Calculated properties

La2Zn3GaGe4 (No. 115) by r²SCAN => nearest neighbours (Zn–Ge) 2.45 Å, nearest neighbours (Ga–Ge) 2.59 Å, nearest neighbours (La–Ge) 3.28 Å
V5Fe6Ni (No. 71) by r²SCAN => mean Bader basin volume (V) 10.5 Å³, mean Bader basin volume (Fe) 13.9 Å³, mean Bader basin volume (Ni) 13.2 Å³
Co3OF5 (Pmn21) by r2SCAN+U shifted to the HSE06 gap => refractive index at long wavelengths 1.81, electronic permittivity 3.28, refractive index at 589 nm 1.93, birefringence at long wavelengths 0.152, birefringence at 589 nm 0.244, onset of direct absorption at 1 per μm 2.68 eV
MoNi12Al3 (No. 123) by r²SCAN => electrons per atom (filled shells, Mo 4d) 5.3, band centre from the Fermi level (filled shells, Mo 4d) -3.90 eV, electrons per atom (filled shells, Ni 3d) 8.9, band centre from the Fermi level (filled shells, Ni 3d) -2.17 eV, electrons per atom (filled shells, Al 3p) 2.4, band centre from the Fermi level (filled shells, Al 3p) -4.37 eV
Pd13S2 (P-1) by r²SCAN => mean Bader charge (Pd) 0.02 e, mean Bader charge (S) -0.16 e
Mo2Co (No. 140) by r²SCAN => mean Bader charge (Mo) 0.37 e, mean Bader charge (Co) -0.74 e
YbFe4Ge2 (No. 136) by r²SCAN => shear modulus 46.5 GPa, Young's modulus 122 GPa, Poisson ratio 0.32, density 8.48 g/cm³, hydrostatic bulk modulus 112 GPa, universal anisotropy index 0.82
HfIrPdAl (F-43m) by r²SCAN (remark: metallic, and in good metals electrons carry most of the heat) => bulk over shear modulus 5.91, longitudinal sound speed 4.32 km/s, transverse sound speed 1.61 km/s, mean sound speed 1.82 km/s, Debye temperature 216 K, minimum lattice thermal conductivity 0.66 W/(m K)
BaCuP (No. 63) by r2SCAN+rVV10 => volume 27.5 Å³/atom
C6H8NNaO5 (No. 46) by r2SCAN+rVV10 => gap slope with pressure -51.2 meV/GPa, calculated gap slope with log volume 0.99 eV, calculated least direct gap slope with log volume 0.81 eV, hydrostatic bulk modulus 19.3 GPa
Pd8Ga2Ge (No. 71) by r²SCAN => nearest neighbours (Pd–Ga) 2.54 Å, nearest neighbours (Pd–Ge) 2.58 Å
YAu2Al4Si (No. 129) by r²SCAN => colour CIELAB (L*) 77, colour CIELAB (a*) -2, colour CIELAB (b*) 1, colour CIELAB (C*) 3